DFT results

Task: estimate the LAK on r2SCAN geometries result for an O atom (bonded to 1 In and 2 Ga at 1.84 to 2.20 Å) in amorphous InGaZnO4 of low density (5.53 g/cm³) (defect-free, quenched sample 8) (remark: such values missed their lab check; a learned potential made the glass).
Answer: ¹⁷O quadrupole coupling constant (C_Q) 5.36 MHz